crystal; system; theory; remark; indium-115 quadrupolar coupling C_Q [MHz]; EFG asymmetry parameter η
amorphous InGaZnO4 with a low mass density of 4.75 g cm⁻³; In atom (bonded to 5 O at 2.08 to 2.41 Å), quenched structure 8, no defects; r²SCAN; "such values missed their lab check, which had only other elements; a learned potential made the glass"; -159; 0.29